First-principles data

MACE-MPA-0 (machine-learned potential) run on ZnCuO2 (P3m1, trigonal) finished: G_H = 25.03 GPa, VRH Young's modulus = 70.49 GPa, single-crystal elastic constant C11 = 170.9 GPa, single-crystal elastic constant C12 = 123.9 GPa, single-crystal elastic constant C13 = 97.71 GPa, single-crystal elastic constant C33 = 172.4 GPa